Crystal	Space group	Case	Method	Remark	Result
CuAu-ordered Al0.5In0.5As	P-4m2	-	PBE	-	harmonic mean of the directional hole effective masses 0.122 m0
Na3BN2	P21/c	-1.6% biaxial strain parallel to (100)	r2SCAN	-	harmonic mean of the directional hole effective masses 2.981 m0
SnZrBa2O6	P4/mmm	constrained to the Pb2ZrSnO6 lattice	AM05	-	harmonic mean of the directional hole effective masses 1.329 m0
Ga4AlP5	R3m	-	optB88-vdW	-	harmonic mean of the directional hole effective masses 0.209 m0
SiC7	P-43m	-	GFN1-xTB (tight binding)	-	harmonic mean of the directional hole effective masses 0.587 m0
GaCaGeH	P3m1	-	PBE+D3	-	harmonic mean of the directional hole effective masses 0.138 m0
HfBa3O5	I4/mcm	-	PBE	doubtful	harmonic mean of the directional hole effective masses 1.192 m0
SnTiBa2O6	Pmm2	-	PBE	doubtful	harmonic mean of the directional hole effective masses 1.136 m0
La2ScAlO6	R-3	+2% biaxial strain in the (0001) plane, other dimensions held	PBEsol	-	harmonic mean of the directional hole effective masses 0.979 m0; strain energy 12.11 meV atom⁻¹; avg. in-plane stress (+ = tension) 8.201 GPa
ordered AlP0.75As0.25	Pmm2	-	LDA	doubtful	harmonic mean of the directional hole effective masses 0.322 m0
alpha-V2O5	Pmmn	-	LAK	-	harmonic mean of the directional hole effective masses 2.280 m0
SnGeSSe3	P3m1	-	TASK	-	harmonic mean of the directional hole effective masses 0.471 m0